Calculated properties

At the r2SCAN+rVV10 level, SrLaAuTe3 (Pnma) shows an energy offset between the first and second valence bands of 0.00 eV.
According to r2SCAN+rVV10, C6H6CdCl2N4 (P2_1/c) has an energy offset between the first and second valence bands of 0.00 eV.